Compound; Case; Method; Remark; Result
Zr-doped Σ9 (114)[11̄0] symmetric tilt grain boundary of fcc Cu; solute swapped for a Cu atom 0.6 Å from the plane of the boundary, one per 1.08 nm² of boundary area; r²SCAN; this method missed its lab check; E_seg vs. substitutional solute in bulk Cu (E_seg < 0: segregation favored) -0.03 eV
Ar at the coincidence interface of Cu(111) with N-terminated TiN(111); one solute atom per 0.66 nm², matched at 4:3 surface cells, rotated by 30°, TiN strained by -2.4% and -2.4%; RPBE; "not checked against measurements; an idealized interface, with no sites tried inside the TiN"; segregation energy at the preferred site with respect to the substitutional position in bulk Cu (negative = exothermic) -0.90 eV